First-principles data

[revPBE] Hf2Zr3S10, sulfur-site phosphorus (P_S) (site 2 of 5) in a sheet, substitution level 1/20 (remark: doubtful: it includes the strain energy of another functional's geometry): substitutional energy = 2.71 eV
[MACE-MPA-0+D3(BJ) (machine-learned potential)] Sn3SiS8 (C2/m, No. 12): volume per atom = 21.2 Å3/atom
[PBE+D3(BJ)] TaMoSe4 (P-6m2, No. 187), selenium-site arsenic (As_Se) (next to 3 Mo), substitution level 1/16: substitutional energy = 1.20 eV
[PW91] tetragonal BaNi2As2 (I4/mmm, No. 139): density of electronic states g(E) within roughly 0.4 eV on either side of the Fermi level = 0.742 states/eV per atom
[SevenNet-l3i5+D3(BJ) (machine-learned potential)] MgZnO2 (Cm, No. 8), neutral missing oxygen atom (v_O) (site 5 of 6), 24-atom cell, chemical potentials of the pure elements: formation energy E_f = 4.66 eV
[DFT-PBEsol] In4Ga3As7 (Cm, No. 8), gallium-site iron (Fe_Ga) (site 3 of 3), substitution level 1/9 (remark: doubtful: the moment doesn't fit the electron count, so bands are partly filled on this k-mesh): calculated energy separation between the highest filled and lowest empty states = 0.000 eV
[DFT-r2SCAN] In2AlGa3Sb2As4 (C2, No. 5): electron band mass = 0.03 m0
[PET-OMat-S (machine-learned potential)] CoAuSi2 (Pmn21): compression modulus = 144 GPa
[DFT-r2SCAN] zinc blende SnGe: density of electronic states g(E) within roughly 0.4 eV on either side of the Fermi level = 0.034 states/eV per atom
[DFT-PBEsol] GaSe, free-standing 2D crystal: CBM depth below vacuum = 3.80 eV
[revPBE] NiCuSi (F-43m, No. 216), (110) slab, thickness t = 3.8 Å: E_surf = 1.32 J/m^2
[DFT-HSE06] CdBe4Se5 (I-4m2, No. 119), (100) slab, thickness t = 7.4 Å: calculated minimum direct band gap = 2.831 eV
[WC] 3C-SiC (F-43m, No. 216), (110) slab, H-terminated 6.2 Å slab (remark: doubtful: it includes the strain energy of another functional's geometry): γ (relative to bulk and molecular H2) = -0.036 J/m^2
[PBE+D3(BJ)] 3R-MoSe2, free-standing 2D crystal, 2 ML (remark: doubtful): CBM depth below vacuum = 3.89 eV
[PW91] Sn2STe (R-3m), (11-20) surface, 4.3 Å film: calculated band gap = 1.14 eV
[DFT-PBE] Pb2SnS2Se (Cm, No. 8), (010) slab, thickness t = 4.3 Å: valence band maximum below the vacuum level = 4.65 eV
[r²SCAN+rVV10] WSeTe (P63mc, No. 186), free-standing 2D crystal, 3 ML (remark: doubtful): CBM depth below vacuum = 5.47 eV
[DFT-PBEsol] lautite (CuAsS) (Pnma, No. 62), (100) slab, thickness t = 11.3 Å: average nearest-neighbor distance ⟨d_NN⟩ = 2.244 Å, slab thickness d between the centres of the outermost atoms = 9.596 Å, closest atom–atom distance = 2.204 Å
[r²SCAN+D4] InGa2Al3As2P4 (P1, No. 1), neutral missing aluminum atom (v_Al) (site 3 of 3), supercell size: 36 atoms (remark: doubtful: the moment doesn't fit the electron count, so bands are partly filled on this k-mesh): total spin magnetic moment of the cell = 0.557 μ_B, largest single-site spin moment (m_max) = 0.122 μ_B
[DFT-PBE] HgZnSe2 (P63mc), (10-10) surface, 11.0 Å film: valence band maximum below the vacuum level = 5.35 eV
[DFT-PBEsol] CuAuTe (Cmcm, No. 63), (010) slab, thickness t = 17.7 Å: work function φ = 4.30 eV
[DFT (LDA)] rock-salt ZrN (Fm-3m), O substituting for N, 1 in 16: density of electronic states g(E) within roughly 0.4 eV on either side of the Fermi level = 0.316 states/eV per atom
[optB88-vdW] ZrSnS3Se (P3m1), neutral Se-on-Sn antisite, 24-atom cell, from the pure elements (remark: doubtful: it includes the strain energy of another functional's geometry): formation energy E_f = 1.44 eV
[DFT-PBE] BaPbHfZrO6 (Pmmm, No. 47) (remark: doubtful: it includes the strain energy of another functional's geometry): excess enthalpy over a mechanical mixture of P4/mmm BaPbHf2O6 and P4/mmm BaPbZr2O6 = 0.279 meV per atom
[DFT-r2SCAN] NaH (Fm-3m), (001) surface, 21.5 Å film: slab thickness d between the centres of the outermost atoms = 19.22 Å, closest atom–atom distance = 2.386 Å
[DFT-r2SCAN] H2Zn4AsPO10 (P1, No. 1): E_form = -1.73 eV atom⁻¹
[SevenNet-l3i5 (machine-learned potential)] perovskite KMgF3 (Pm-3m), neutral F vacancy, 40-atom cell, from the pure elements: formation energy E_f = 5.68 eV
[DFT-PBEsol] HfTi3O8 (I-42m): mean electronic dielectric constant ε_∞ = 7.071, static refractive index n(0) averaged over directions = 2.659, optical anisotropy Δn (n_e − n_o) = -0.340
[PET-OMat-S (machine-learned potential)] Sc2GaBAl4N8 (I-4m2) (remark: doubtful: the cell and its end members may not have kept one structure): excess enthalpy over a mechanical mixture of P-42m ScGaAl2N4 and P-42m ScBAl2N4 = 35.27 meV per atom
[r²SCAN+D3(BJ)] Al8As3PSb4 (I-4m2): orientationally averaged effective hole mass (harmonic average) = 0.237 m0, excess enthalpy over a mechanical mixture of P-4m2 Al2AsSb and P-4m2 Al2PSb = 1.318 meV per atom
[DFT-r2SCAN] In3AsSb2 (Cm, No. 8), neutral antisite antimony on the arsenic sublattice (Sb_As), 30-atom cell, chemical potentials of the pure elements: formation energy E_f = 0.30 eV
[DFT-PBEsol] chalcopyrite AgGaS2, (110) slab, thickness t = 10.0 Å: calculated minimum direct band gap = 1.609 eV [experimental value: bulk AgGaS2 (I-42d): band gap 2.62 eV (298 K)]